Computed values

crystal; space group; case; theory; calculated band gap [eV]; measured
NiAl2S4; No. 12; lattice parameters set to NiGa2S4 values; HSE06; 2.47; -
ordered InAs0.4Sb0.6; No. 119; -; LDA; 0.00; "InAs0.4Sb0.6 (alloy, F-43m): optical gap = 0.1 eV (298 K, approximate composition of gap minimum; may be raised by Moss-Burstein shift, optical absorption)"
Mo2Ag2Cu; No. 107; +1.6% uniaxial strain parallel to [001]; HISS; 0.00; -
Ni2GaSi; No. 194; lattice parameters set to Ni2GaAl values; HISS; 0.00; -
Ir6Ge2Si; No. 174; -; HSE06; 0.00; -
AgInAu2; No. 25; -; v2-sregTM; 0.00; -
Cu2GaScTe4; I-4; on the lattice of Cu2GaAlTe4; mBEEF; 0.94; -
ordered In0.6Ga0.4As0.8Sb0.2; No. 160; at 1.5 gigapascals; optPBE-vdW; 0.00; -
Ti2TaSb; P4/mmm; -; rSCAN; 0.00; -
Zr5TiSn2; I4/mmm; +3% shear strain between [001] and [110]; HSE06; 0.00; -
Cu2CdSiSTe2Se; No. 8; sheared by +3.6% between the [100] and [010] axes; PBEsol; 0.28; -
SrO; P42/mnm; -; DD-RSH-CAM+SOC; 5.50; SrO (Fm-3m): band gap = 5.8 eV
AsP7S12; P1; -; HISS+SOC; 3.43; -
ordered In0.5Al0.5P; No. 115; (100)-plane biaxial strain: +3%; QSGW; 2.05; In0.5Al0.5P (alloy, F-43m): smallest direct gap = 2.61 eV (film, 6e+17 carriers per cm³, p-type cladding layer in laser structure, photoreflectance)
B4P3N; No. 44; -; HSE06; 0.86; -
ZnGa2SeSTe2; No. 1; -; HSE06; 2.16; -
ordered Rb2S0.5Se0.5; No. 123; lattice parameters set to K4SSe values; DD-RSH-CAM; 4.26; -
WNbSi4; No. 129; -; r2SCAN+SOC; 0.00; -
Rb3SO4F; P-43m; -; DSH; 9.52; -
LaAl2Si2; No. 164; (0001)-plane biaxial strain: +1%; HSE06; 0.00; -
FrLaO2; P63/mmc; on the lattice of FrYO2; HSE06; 4.07; -
InAl2BP4; No. 38; -; BEEF-vdW; 0.66; -
InAl2P2As; No. 8; -; TPSSh; 2.11; -
BaCd2Sb; No. 99; -; HISS; 0.00; -